TiMnPt2 in P4/mmm was studied in r2SCAN meta-GGA, where its calculated band gap with spin-orbit coupling equals 0.00 eV. Within r2SCAN meta-GGA, LaYIr in C2/m is found to have a calculated band gap with spin-orbit coupling of 0.00 eV.